Compound; Symmetry; System; Functional; Remark; Electron effective mass [m_e]
NiN4H6O4; C2/m; at 6 GPa; rev-vdW-DF2; -; 1.40
tetragonal Mg1 Se5 Sn4; I4/m, tetragonal; -; DFT-PBEsol; doubtful: the gap is so narrow that the bands may be inverted; 0.16
PbC2O4; C2/c; +1.6% biaxial strain in the (010) plane; rev-vdW-DF2; doubtful; 3.14
monoclinic Hg1 S1 Se3 Zn3; Cm, monoclinic; under biaxial strain of +1.2% in the (001) plane; DFT-r2SCAN; -; 0.10
tetragonal Br5 Cl1 Rb2 Zr1; I4mm, tetragonal; -; DFT-PBEsol; doubtful; 1.36
Tl3SeO3F3; R3m; -; mBJ; -; 0.60
rhombohedral Cd1 I3 Na1; R-3, rhombohedral; under biaxial strain of -1% in the (0001) plane; GLLB-SC; -; 0.35
triclinic Ca1 O10 Sr1 Ti4; P1, triclinic; -; DFT-r2SCAN; doubtful; 1.30
rhombohedral As2 S2 Se1; R-3m, rhombohedral; in the Sc2S2Se lattice; HLE17; -; 0.20
tetragonal Al4 Ga1 P5; I-4m2, tetragonal; in the GaAl4As5 lattice; vdW-DF-C09; doubtful; 0.35
C14H12N2Se4; P-1; at 2 GPa; DFT (LDA); -; 0.73
C3NH5Cl; -; atomically thin sheet; mBEEF; -; 6.20
tetragonal B1 Ga3 P4; I-42m, tetragonal; -; DFT-PBEsol; -; 0.31
orthorhombic As1 K1 Se3; Immm, orthorhombic; -; DFT-r2SCAN; -; 0.45
triclinic C20H17ClN2O4; P1, triclinic; external pressure of 8 GPa; SCAN; doubtful; 3.06
Al7Sb5As2; R3m; +2% biaxial strain in the (0001) plane; TASK; -; 0.25
tetragonal Ge1 Hg2 Se4; I-42m, tetragonal; -; PBEsol+D3(BJ); -; 0.09
α-O; -; -; rVV10; -; 2.38
LaAgOSe; P4/nmm; -; DFT (LDA); -; 0.23
Na2Li2MgZnTe4; Cm; +3.6% uniaxial strain along [010]; r2SCAN+rVV10; -; 0.20
tetragonal F8 In1 Na5; I-4, tetragonal; -; mTASK; -; 1.06
orthorhombic O4 Pt1 Se1; Cmcm, orthorhombic; external pressure of 2.5 GPa; r2SCAN+rVV10; -; 0.51
monoclinic Be2 Cd3 S1 Te4; Cm, monoclinic; -; DFT-r2SCAN; -; 0.17
monoclinic Al2 B1 Ga1 N4; P2/m, monoclinic; -; DFT-r2SCAN; -; 0.42